PBEsol predicts that monoclinic lanthanum tantalate (P21/c) (temperature: 600) has a κL along the c axis at 600 K from the phonon BTE with PBEsol of 2.48 W/m·K.